Computed values

compound & space group & case & functional & nitrogen–fluorine bond distance in the defect center [Å] & total spin moment m_spin [μ_B] \\
\hline
α-quartz silicon dioxide & P3₂21, No. 154 & N-for-O substitution neighboring a F interstitial (N_O–Fᵢ), defect charge 0, C1 point symmetry & DFT (r2SCAN) & 1.439 & 0 \\